Computed values

Ba2CaAl2P4 (space group C2/m, #12), V_P, site multiplicity 4, Wyckoff letter i, coordinates 0.47, 0, 0.25
functional: r2SCAN+rVV10 with HSE06 band edges
remark: further charges may be stable
transition level above valence band (+2/+1): 0.02 eV
transition level below conduction band (+2/+1): 1.00 eV
transition level above valence band (+1/0): 1.00 eV
transition level below conduction band (+1/0): 0.02 eV

Tb6Er2YSc3 (space group C2/m), neutral Y vacancy, Y-rich
functional: r²SCAN
remark: Another defect let the crystal relax to a form that is 16 meV per atom lower, so the crystal is unstable at 0 K, and these numbers are for the undistorted form
defect formation energy: 1.67 eV

BaAgZn(10-10) slab (space group P-6m2, #187), terminated by Ba over Ag and, on the other side, terminated by Zn over Ag
functional: r²SCAN
mean surface energy: 0.71 J/m²
mean tensile surface stress averaged over directions: 0.2 N/m

YGe0.5Si0.5 (space group Cmcm), random alloy
functional: r²SCAN
mixing energy: 4.9 meV/atom
interaction parameter: 0.039 eV per shared site
density: 5.21 g/cm³
volume above Vegard's law: -0.1 %

Ba4Y2Fe2O11(010) slab (space group Pmc2_1, #26), terminated by O over 2 O
functional: r2SCAN+U
moment within spheres of topmost atoms (Fe): 3.08 μB

Ta3Al2C (space group P4_132, #213), dilute Hf solute
functional: r²SCAN
remark: it replaces Ta
heat of solution at saturation: 0.31 eV
change of volume: 3.4 Å³ per solute atom

Tl4V2O7 (thallium pyrovanadate) (space group P-3m1, #164), (10-10) facet, terminated by 2 Tl over O
functional: r²SCAN
surface energy: 0.27 J/m²

SiO2 (space group P3221), Au migration by the interstitial mechanism, α-quartz, charge -1
functional: HSE
migration barrier (along [0 0 1]): 0.41 eV

GaN (gallium mononitride), (C_Ga–Ge_Ga) defect complex
functional: r²SCAN
remark: at or just beyond a band edge in HSE06
transition level above valence band (+1/0): 2.70 eV

orpiment (arsenious sulfide), S_As, Wyckoff position 4e at (0.1, 0.31, 0.23)
functional: DD-RSH-CAM
remark: further charges may be stable
transition level above valence band (+1/-1): 1.55 eV
transition level below conduction band (+1/-1): 1.48 eV

Ca5(AsO4)3F (calcium arsenate fluoride) (space group P-1, #2), (101) facet, terminated by half a plane of O over Ca, half a plane of O and O
functional: r²SCAN
outer atoms move out from slab middle (O): -0.03 Å

K3BS3 (space group P21/c), neutral K vacancy, site 4e at 0.28 0.68 0.89, K-rich
functional: r2SCAN+rVV10
unrelaxed formation energy: 3.47 eV

perovskite KMgF3 (space group Pm-3m), interstitial Mg
functional: r2SCAN with HSE06 band edges
remark: further charges may be stable
zero phonon line (hole capture at charge +1): 7.32 eV
relaxation energy (hole capture at charge +1): 1.77 eV
mean phonon energy (hole capture at charge +1): 42 meV
lower bound on the Huang Rhys factor (hole capture at charge +1): 41.9
classical barrier to nonradiative capture (hole capture at charge +1): 4.36 eV
emission peak if radiative (hole capture at charge +1): 5.55 eV

Al4CO4 (space group Cmc21), O vacancy, site 4a at 0 0.2 0.84
functional: r2SCAN with HSE06 band edges
unpaired electrons (charge +2): 0.00
unpaired electrons (charge +1): 1
unpaired electrons (charge 0): 0.00
unpaired electrons (charge -1): 1

ordered Hf0.5Zr0.5O2, diffusion of interstitial He, ordered ferroelectric, charge state 0
functional: RPA+ on r2SCAN's orbitals
remark: this method missed its lab check
migration barrier (within the (0 1 0) plane): 1.42 eV

calcite-type iron(III) borate(10-14) slab, terminated by O over FeBO
functional: r2SCAN+U
outer atoms move out from slab middle (O): -0.05 Å

ZrMo2O8 (zirconium(IV) molybdate) (space group C2/m, #12), O_i, at the chemical potential limit most favorable to the defect
functional: r2SCAN+rVV10 with HSE06 band edges
formation energy with Fermi level in mid gap: 2.37 eV

CuZn2AlTe4 (space group I-42m), Si on Al's site
functional: r2SCAN+rVV10 with HSE06 band edges
zero phonon line (hole capture at charge 0): 1.35 eV
relaxation energy (hole capture at charge 0): 0.24 eV
mean phonon energy (hole capture at charge 0): 17 meV
lower bound on the Huang Rhys factor (hole capture at charge 0): 14.7
classical barrier to nonradiative capture (hole capture at charge 0): 1.24 eV
emission peak if radiative (hole capture at charge 0): 1.10 eV

alpha-iron(II) sulphate(112) slab (space group Cmcm, #63), terminated by O over O
functional: r2SCAN+U
surface energy: 0.54 J/m²

Zn2SnSiN4 (space group Pmn2_1, #31), V_Si, in equilibrium with the competing phases the host would decompose into
functional: r2SCAN with HSE06 band edges
formation energy with Fermi level at valence band top (charge +2): 2.11 eV
formation energy with Fermi level at valence band top (charge +1): 3.45 eV
formation energy with Fermi level at valence band top (charge 0): 5.13 eV
formation energy with Fermi level at valence band top (charge -1): 7.55 eV
formation energy with Fermi level at valence band top (charge -2): 10.31 eV
formation energy with Fermi level at valence band top (charge -3): 13.56 eV

ZrSiO4 (zirconium(IV) silicate) (space group I4_1/amd, #141), V_O
functional: r2SCAN with HSE06 band edges
remark: further charges may be stable
transition level above valence band (+2/0): 3.24 eV
transition level below conduction band (+2/0): 3.21 eV
transition level above valence band (0/-1): 5.86 eV
transition level below conduction band (0/-1): 0.58 eV
transition level above valence band (-1/-2): 5.90 eV
transition level below conduction band (-1/-2): 0.54 eV

CsOH·3H2O (space group P2_1/c, #14), F_O, Wyckoff position 4e at (0.3, 0.53, 0.11)
functional: r2SCAN+rVV10 with HSE06 band edges
transition level above valence band (+1/-1): 4.62 eV
transition level below conduction band (+1/-1): 1.89 eV

BaMnFeF7 (space group P21/c), (10-2) surface, ending in F over F, F and F, from the bulk band edges
functional: HSE
ionization potential: 7.17 eV

AgCuInGaTe4 (space group I-4, #82), V_Ag, at the chemical potential limit most favorable to the defect
functional: r2SCAN+rVV10 with HSE06 band edges
formation energy with Fermi level at valence band top (charge 0): 0.47 eV
formation energy with Fermi level at valence band top (charge -1): 0.49 eV

Pr6N3S4Br(101) slab (space group Pnma, #62), terminated by Pr over Pr2NS2Br
functional: r²SCAN
outer atoms move out from slab middle (Pr): -0.22 Å

LiSr2ReN4(10-2) slab (space group P2_1/m, #11), terminated by SrN (out of Sr2N) over Sr (out of Sr2N) and N, from the bulk band edges
functional: HSE
electron affinity: 0.56 eV

monoclinic hafnium(IV) oxide (space group P2_1/c, #14), (La_Hf–V_O) defect complex
functional: HSE
binding energy (positive if they attract) (La_Hf(0) + v_O(+2) → La_Hf–v_O(+2)): 0.70 eV
binding energy (positive if they attract) (La_Hf(-1) + v_O(+2) → La_Hf–v_O(+1)): 1.27 eV
binding energy (positive if they attract) (La_Hf(-1) + v_O(+1) → La_Hf–v_O(0)): 0.97 eV
binding energy (positive if they attract) (La_Hf(-1) + v_O(0) → La_Hf–v_O(-1)): 0.40 eV
binding energy (positive if they attract) (La_Hf(-1) + v_O(-1) → La_Hf–v_O(-2)): 0.22 eV

TaH (tantalum monohydride) (space group Cccm, #66), (110) facet, terminated by TaH2 over Ta
functional: r²SCAN
work function: 3.90 eV

ScAg2 (space group I4/mmm, #139), V_Ag^{0}, Ag-rich regime
functional: r²SCAN
unrelaxed formation energy: 1.47 eV
change of net moment: 0.0 μB

DyNbO4 (dysprosium orthoniobate) (space group I4_1/a, #88), Dy_i
functional: r2SCAN with HSE06 band edges
emission width at 300 K (hole capture at charge +2): 0.62 eV

CaMn(BO3)2 (space group R-3), (01-12) surface, ending in half a plane of O over B, O, half a plane of O and CaMn, from the bulk band edges
functional: r2SCAN+U
electron affinity: 5.20 eV

matlockite-type neodymium oxide chloride, S_Cl
functional: HSE
remark: further charges may be stable; 4f levels left out
transition level above valence band (+3/+1): 1.70 eV
transition level below conduction band (+3/+1): 4.37 eV
transition level above valence band (+1/-1): 2.04 eV
transition level below conduction band (+1/-1): 4.03 eV